Simulation summary

[r2SCAN] cubic molybdenum (Im-3m), Ru_Mo + O_i defect complex, 108-site supercell, 2.95 Å apart, sharing 2 host neighbours, O beside 4 Mo: relaxation volume difference ΔΩ_rel (pair minus sum of isolated defects) = 1.1 Å^3, greatest distance moved by a host atom = 0.22 angstrom, Bader charge on Ru = -0.80 e, nearest Ru–Mo separation = 2.68 angstrom, distance of the ruthenium atom from its nominal lattice position = 0.09 angstrom, Bader charge on O = -1.22 e
[r2SCAN] Ru (P6_3/mmc, No. 194), F-N complex (off-center substitutional F at the Ru site, interstitial N), 96-site supercell, 3.54 Å apart, sharing no host neighbours, F beside 3 Ru, N beside 6 Ru: relaxation volume difference ΔΩ_rel (pair minus sum of isolated defects) = -0.5 Å^3, greatest distance moved by a host atom = 0.17 angstrom, Bader charge on F = -0.68 e, nearest F–Ru separation = 2.16 angstrom, distance of the fluorine atom from its nominal lattice position = 0.71 angstrom, Bader charge on N = -1.10 e